Computed values

Bis(1-dimethylamino-2-propoxo)nickel adsorbed on a full inhibitor layer of (dimethylamino)trimethylsilane (bound by SiMe3(NMe2) + H* → SiC3H9* + C2H7N; 2.8 per nm²) on amorphous SiO2 with 4.1 OH per nm² (1.45 nm² cell, gas at 10 Pa) was studied in transition-state theory on optB88-vdW//r2SCAN+rVV10 (remark: not checked against measurements; crowded by its periodic images; one patch of a glass that a learned potential made; the slab has a lower form; with estimated vibrations), where its lg θeq for molecular adsorption at 250 °C, with no reactions considered equals -7.4. Within transition-state theory on optB88-vdW//r2SCAN+rVV10, HfCl4 adsorbed on a full inhibitor layer of (dimethylamino)trimethylsilane (bound by SiMe3(NMe2) + H* → SiC3H9* + C2H7N; 3.1 per nm²), less one molecule per cell, on HfO2(-111) (monoclinic, hydroxylated, terminal OH 2.3/nm², bridging OH 2.3/nm²) (1.31 nm² periodic slab, gas held at 10 Pa) (remark: not checked against measurements; the reference layer relaxed to a lower form; with estimated vibrations) is found to have a lg θeq for molecular adsorption at 250 °C, with no reactions considered of 0.0. Within transition-state theory on rev-vdW-DF2//r2SCAN+rVV10, Mo(CO)6 adsorbed on a full inhibitor layer of methanethiol (bound by MeSH → CH3S* + ½ H2; 6.2 per nm²), less one molecule per cell, on bare TiN(100) (1.78 nm² cell, gas at 10 Pa) (remark: not checked against measurements; with estimated vibrations) is found to have a lg θeq for molecular adsorption at 250 °C, with no reactions considered of -10.4. Tricarbonyl(trimethylenemethane)ruthenium adsorbed on a full inhibitor layer of HCOOH (bound by HCOOH → CHO2* + ½ H2; 6.7 per nm²), less one molecule per cell, on bare copper(111) (1.48 nm² periodic slab, gas held at 10 Pa) was studied in transition-state theory on r2SCAN+rVV10 (remark: not checked against measurements; with estimated vibrations), where its lg θeq for molecular adsorption at 250 °C, with no reactions considered equals -6.9. Within transition-state theory on r2SCAN+rVV10, bis(ethylcyclopentadienyl)ruthenium adsorbed on a full inhibitor layer of (dimethylamino)trimethylsilane (bound by SiMe3(NMe2) → SiC3H9* + C2H6N*; 1.2 per nm²), less one molecule per cell, on W(110), with half a layer of O in threefold hollows (2×1) (1.70 nm² cell, gas at 10 Pa) (remark: not checked against measurements; with estimated vibrations) is found to have a lg θeq for molecular adsorption at 250 °C, with no reactions considered of -4.0. Within transition-state theory on r2SCAN+rVV10, HfCl4 adsorbed on a full inhibitor layer of benzenethiol (bound by PhSH → C6H5S* + ½ H2; 1.9 per nm²), less one molecule per cell, on bare ruthenium(0001) (1.57 nm² periodic slab, gas held at 10 Pa) (remark: not checked against measurements; with estimated vibrations) is found to have a lg θeq for molecular adsorption at 250 °C, with no reactions considered of 0.0.